First-principles data

When matlockite-type SrFCl [P4/nmm] is calculated with GLLB-SC, the computed band gap is 10.0 eV.